Computed values

Ba₂CaB₂Te₂Se₄ (#2)
functional: SevenNet-0+D3(BJ) (machine-learned potential)
remark: without LO-TO splitting
ω_max(Γ): 647 1/cm

InAl₂AsBi₂ (#156)
functional: PET-MAD-S 1.6 (machine-learned potential)
remark: without LO-TO splitting
ω_max(Γ): 312 1/cm

KAgGeCl₆ (#216)
functional: PET-OMat-S (machine-learned potential)
remark: without LO-TO splitting
ω_max(Γ): 308 1/cm

Ni₄AgSb (#12)
functional: DFT (r2SCAN)
remark: without LO-TO splitting
ω_max(Γ): 246 1/cm